formula & symmetry & case & theory & remark & ionization energy [eV] \\
\hline
(112̄0) GaBNP surface & P3m1 & slab thickness = 4.8 Å & r2SCAN & - & 5.60 \\
(001) InSeO₃F surface & P1̄ & slab thickness = 13.0 Å & r2SCAN & - & 7.31 \\
Mg2Sc2MnS6 & C2/m & (110) surface, 15.7 Å film & PBEsol & - & 4.78 \\
CdHgS2 & P3m1 & (11-20) surface, 8.3 Å film & r2SCAN & - & 6.05 \\
(001) MoAl₂O₆ surface & P4₂/mnm & slab thickness = 17.1 Å & PBEsol & - & 5.22 \\
(010) Au₂RbPSe₄ surface & I222 & slab thickness = 8.0 Å & HISS & - & 6.30 \\
(100) CeYbSe₃ surface & Cmcm & slab thickness = 8.0 Å & HSE06 & - & 5.15 \\
(010) Ga₂InP₂Sb surface & Cm & slab thickness = 6.2 Å & vdW-DF & - & 5.07 \\
(112̄0) RhSrO₆I surface & P312 & slab thickness = 10.4 Å & PBEsol & - & 5.57 \\
tetragonal Na3SbS4 & P-421c & (100) surface, 10.6 Å film & HSE06 & - & 6.90 \\
(100) zinc metasilicate surface & Pnma & slab thickness = 9.8 Å & HISS & - & 7.99 \\
germanium phosphide & P3̄m1 & freestanding sheet, layer number N = 1 & rev-vdW-DF2 & - & 5.99 \\
LaRhAsF & P4/nmm & (101) surface, 7.3 Å film & HSE12s & - & 3.16 \\
(100) cesium tetrabromogallate surface & Pnma & slab thickness = 18.2 Å & r2SCAN & - & 6.73 \\
CoSeBr & C2/m & freestanding sheet, layer number N = 1 & HISS & - & 6.89 \\
W₂SeTe₃ & - & freestanding sheet & r2SCAN & doubtful & 5.08 \\